{"compound": "rock-salt zirconium mononitride", "space_group": "Fm-3m", "system": "Pt incorporated on the Zr sublattice", "method": "GGA-PBEsol", "remark": "not checked against measurements", "lowest principal value of the force dipole tensor (positive when it dilates the crystal) [eV]": 5.4, "intermediate eigenvalue of the elastic dipole tensor (positive for lattice expansion) [eV]": 5.5, "largest principal value of the elastic dipole tensor (positive for lattice expansion) [eV]": 10.3}
{"compound": "hydroxylated monoclinic HfO2(001) (bridging OH density 7.6 nm⁻²)", "system": "band of the O-H stretch of hydrogen-bonded OH bonded to two Hf (the highest in wavenumber of 3 such; one mode per cell) at the reacting site before the step O-H* + (O)2HfCl2* → (O)3HfCl* + HCl (earlier: HfCl4 binds at O-H and loses Cl as HCl, then the grafted group loses Cl as HCl to another O-H; one surface proton had also moved), 1.1 nm² per periodic cell", "method": "GGA-PBEsol", "remark": "such values missed their lab check in r2SCAN+rVV10", "harmonic frequency [cm⁻¹]": 3029}
{"compound": "monoclinic zirconium oxide", "space_group": "P2_1/c", "system": "Cl incorporated on the O sublattice complexed with Nb incorporated on the Zr sublattice, charge -1, spin 1/2, on the O site with 3 Zr at a mean 2.09 Å, about C1 symmetry, nucleus: Zr with 7 O at 2.11 to 2.31 Å, 3.02 Å from the atom with the most spin", "method": "PBEsol on HSE06 geometries", "remark": "not checked against measurements", "⁹¹Zr quadrupole coupling constant CQ [MHz]": -10.3}
{"compound": "corundum (aluminium oxide)", "system": "Zr incorporated on the Al sublattice complexed with Zr incorporated on the Al sublattice, charge -1, spin 1/2, about Ci symmetry, nucleus: Al with 6 O at 1.82 to 1.99 Å, 3.24 Å from the atom with the most spin, mean of 2 alike", "method": "DD-PBE0 on HSE06 geometries", "²⁷Al CQ [MHz]": -4.32, "net spin within the atom's Voronoi cell [electrons]": 0.005}
{"compound": "amorphous In2O3", "system": "O atom (bonded to 4 In at 2.09 to 2.42 Å), defect-free, melt-quenched sample 7", "method": "r2SCAN with semicore states", "remark": "such values missed their lab check; a learned potential made the glass", "¹⁷O quadrupole coupling constant (C_Q) [MHz]": -2.41}
{"compound": "titanium diboride", "space_group": "P6/mmm", "system": "Ga diffusion by exchange with a vacancy, substitutional on the Ti site, paired with V_Ti", "method": "PBEsol on r2SCAN geometries", "remark": "not checked against measurements; an upper bound; activation energies built on it missed their lab check", "Em in the (001) plane [eV]": 5.33, "upper bound on the migration barrier for three-dimensional diffusion [eV]": 8.89, "E_saddle,max (solute hops) − E_min (solute–vacancy pair) [eV]": 0.41}
{"compound": "rock-salt lead(II) selenide", "system": "Li incorporated on the Pb sublattice", "method": "r2SCAN+rVV10 with HSE06 band edges", "remark": "this method missed its lab check", "q_max (stable charge states) [e]": 0.00, "lowest charge state that is stable [e]": -1}
{"compound": "the reaction Ru(cod)(CO)3* → Ru(cod)(CO)2* + CO* on Ru(0001) precovered with 7.5 CO per nm²", "system": "1.59 nm² cell, cod: 1,5-cyclooctadiene", "method": "RPBE//rev-vdW-DF2", "remark": "the clean surface's value is doubtful; the top lies below the separated reactants or products", "ΔETS relative to the clean surface (gas-phase reference for both) [eV]": 2.15}
{"compound": "4H-SiC", "space_group": "P63mc", "system": "vanadium (V, which isn't a vacancy) on Si's site next to interstitial H, on the quasi-cubic site of Si, net spin 1 μB at charge -1 and 2 μB at charge -2", "method": "HSE", "generalised configuration coordinate offset ΔQ between the -1 and -2 charge states [amu^½ Å]": 0.59, "largest atom displacement on changing charge state, -1/-2 [Å]": 0.07}
{"compound": "bare (111)-oriented iridium surface", "system": "intact adsorbed WCl6, adsorption density 0.98 nm⁻²", "method": "r2SCAN on r2SCAN+rVV10 geometries", "remark": "at best metastable, as a reacted form is lower", "work function Φ of the adsorbate/substrate system [eV]": 5.93}
{"compound": "α-AlF3(01-12) at its sixfold-coordinated site", "system": "reaction Al(NH2)2* + F* → Al vacancy + AlF(NH2)2(g) at a top Al atom (originally bonded to 6 F), 1.92 nm² slab cell", "method": "r2SCAN+rVV10", "remark": "not checked against measurements", "energy required for desorption of the etch product [eV]": 6.58}
{"compound": "Pt", "space_group": "Fm-3m", "system": "P on Pt's site at the 1/2⟨110⟩ 60° dislocation, Burgers vector 1/2⟨110⟩, line along ⟨110⟩, glide plane (111), one defect per 8.3 Å of line", "method": "GGA-PBEsol", "shortest bond length of P at the dislocation core [Å]": 2.24, "net charge of P at the dislocation core from Löwdin population analysis [e]": 0.08, "distance of the lowest-energy site from the dislocation core centre [Å]": 2.6, "Voronoi excess volume of its most favourable core site before segregation [%]": 7.7}